crystal  symmetry  system  functional  remark  result
amorphous In-Zn-O with In:Zn = 1:1  -  Zn atom (neighbours O at 1.88, 1.90 and 1.91 Å; nearest metal Zn at 2.70 Å; 2.88 Å from the defect) at interstitial H (charge +1; as a hydroxyl; nearest metals Zn at 2.5 Å, Zn at 2.5 Å, In at 2.6 Å, Zn at 2.9 Å and Zn at 2.9 Å)  LAK ΔSCF on r2SCAN geometries  not checked against measurements; a learned potential made the glass; without the cell's charged background, about 0.2 eV higher per unit of positive charge  Zn 2p XPS binding energy shift vs. the mean over Zn atoms in the defect-free film 0.76 eV
a Si dangling bond (backed by three Si) near the interface of HfO2 on Si(001)  -  0.6 Å into the Si from interface 1, the upper (001) face of Si against HfO2, total charge 0, reaction: Si-H → bare Si + H on a nearby anion  HISS + transition-state theory with a kT/h prefactor  one path at one site in one model; the same calculation in HSE06 missed its lab check  log10 of the forward rate constant (s⁻¹) from the ZPE-corrected barrier at 125 °C -0.4; log10 of the forward rate constant (s⁻¹) from the ZPE-corrected barrier at 400 °C 5.3
adsorbed BCl3 on bare amorphous HfO2  -  coverage 0.84 × 10¹⁴ cm⁻², molecular state  r2SCAN+rVV10  one small patch, and a learned potential made the glass; at best metastable, as a reacted form is lower in r2SCAN+rVV10  slab deformation energy 0.91 eV; adsorbate distortion energy 1.71 eV; interaction energy (E_int) of the distorted fragments, adsorbate and surface -4.92 eV; dispersion component of the adsorption energy from the nonlocal correlation functional -0.35 eV; ZPE change on adsorption 0.03 eV; harmonic wavenumber of the highest-frequency adsorbate mode 1060 cm^-1
rutile TiO2  P4_2/mnm, tetragonal  complex of substitutional Ga on the Ti site and substitutional Al on the Ti site, charge -1, spin 1/2, about C1 symmetry, nucleus: Ga with 6 O at 1.94 to 2.06 Å, part of the defect, 2.06 Å from the atom with the most spin  PBEsol on HSE06 geometries  this charge is never the stable one; the isotropic part lacks core polarization  ⁶⁹Ga isotropic hyperfine coupling -57.1 MHz; Ga-69 dipolar hyperfine constant A_dip (A∥ = A_iso + 2A_dip) -0.63 MHz
alpha-cristobalite SiO2 (101) surface carrying 4.9 × 10¹⁴ single silanols/cm²  -  band of the Si-O stretch of O bonded to Hf and Si (mixed with the Hf-O stretch of O bonded to Hf and Si; one mode per cell) at the reacting site before the step O-HfCl3* + MeNH2 → O-HfCl2(NHMe)* + HCl (earlier: HfCl4 binds at O-H and loses Cl as HCl), cell area 1.6 nm²  PBEsol  such values missed their lab check in r2SCAN+rVV10  harmonic vibrational wavenumber ν̃ 1010 cm^-1
4H-SiC  -  complex of substitutional Mg on the Si site and a C antisite on the Si site, Si h site and Si k site, spin polarization 2 μB at q=0, 1 μB at q=-1, metastable atomic arrangement at q=-1  DD-r2SCAN  the spin is unsure  configuration coordinate displacement ΔQ for the 0/-1 transition 0.79 amu^½ Å; largest shift in atomic position between the relaxed 0 and -1 charge states 0.07 angstrom
GaH(CH3)2 + SiH4 → GaH2(CH3) + SiH3CH3 (gas-phase ligand exchange)  -  -  PBE0-D3(BJ)//ωB97X-D3(BJ)  not checked against measurements  activation enthalpy ΔH‡ at 298 K for the singlet pathway from isolated reactants 99.6 kJ mol⁻¹
atomic Cl on the Si-terminated hexagonal MoSi2(10-11) surface  -  most favorable site, 1.4 Cl atoms nm⁻²  BEEF-vdW on rescaled rev-vdW-DF2 geometries  the same calculation in rev-vdW-DF2 missed its lab check on pure metals  adsorption energy of Cl referenced to gaseous HCl minus ½ H2, negative if exothermic -1.14 eV
SiHMe3 adsorbed on hydroxylated bixbyite In2O3(111), with 3.4 bridging OH per nm²  -  coverage 0.56 × 10¹⁴ cm⁻², molecular state  ωB97M-V//r2SCAN+rVV10  not checked against measurements; at best metastable, as a reacted form is lower in r2SCAN+rVV10  binding energy to the surface (negative if bound) -0.72 eV
alpha-Al2O3  R-3c, rhombohedral  complex of substitutional Si on the Al site and substitutional Cl on the O site, charge -1, spin 1/2, about C1 symmetry, nucleus: O with 3 Al at 1.83 to 1.94 Å and 1 Si at 1.84 Å, 1.84 Å from the atom with the most spin  DD-PBE0 on HSE06 geometries  -  isotropic ¹⁷O hyperfine constant A_iso -55.9 MHz; ¹⁷O dipolar hyperfine coupling T (A∥ = a_iso + 2T) -9.65 MHz; ¹⁷O NQCC -1.83 MHz; Voronoi atomic spin population ρ 0.066 electrons
Au self-diffusion along the Σ5 (001) twist grain boundary in fcc Au  -  -  PBEsol  the same calculation in r2SCAN missed its lab check; may depend on the cell's width  minimum activation energy over directions, referenced to bulk diffusion -0.74 eV
amorphous In-Zn oxide (In:Zn = 5:1)  -  In atom (bonded to 5 O at 2.03 to 2.29 Å), defect-free, quenched sample 3  r2SCAN with semicore states  such values missed their lab check, which had only other elements; a learned potential made the glass  C_Q(¹¹⁵In) -433 MHz
F on O's site in amorphous In-Ga-Zn oxide (In:Ga:Zn = 1:2:1)  -  mean over sites  DD-PBE0  a learned potential made the glass; not checked against measurements; some of its traps are shallow in r2SCAN, and may ionise in a larger cell  charge-state transition level (-/+) under the CBM -0.13 eV
polar orthorhombic (Pca21) HfO2 with Sc on 9.38% of the cation sites and V on 9.38% of the cation sites  -  0 GPa, one Hf26Sc3V3O64 quasirandom supercell, spatially uniform +P to −P switching, cross-plane oxygen motion through Pbcm  r2SCAN+rVV10  this method missed its lab check; real films switch at far lower fields  Ec,int from the path's maximum slope, forward direction 14.4 MV/cm; ideal coercive field from the steepest point of the switching energy profile, backward 13.0 MV/cm
Ta5N6  P63/mcm  interstitial La  PBEsol on r2SCAN geometries  not checked against measurements  solution energy of La relative to bulk La 2.18 eV
α-PdCl2(110)  -  top Pd atom (originally bonded to 4 Cl) carrying 1 THF, 1.55 nm² cell  r2SCAN+rVV10  a state may be metastable  Pd Bader charge 0.77 e; sum of the Bader charges of the ligands 0.13 e; Δz of the Pd atom (positive outward) 1.04 angstrom; shortest Pd-surface bond distance, d_min 2.29 angstrom; no. of Pd-surface bonds left 3